First-principles data

DFT-HSE06 run on AlGa2P3 (I-4m2) finished: computed minimum direct band gap = 2.51 eV, computed E_g^SOC = 2.25 eV
DFT-r2SCAN run on BeZnGe2As4 (I-42m) finished: computed minimum direct band gap = 0.34 eV
DFT-HSE06 run on Ag2SrSe2 (P-3m1) finished: computed minimum direct band gap = 1.50 eV, computed E_g^SOC = 1.38 eV
DFT-HSE06 run on GaZnAsS (Pmn2_1) finished: computed minimum direct band gap = 1.94 eV, computed E_g^SOC = 1.91 eV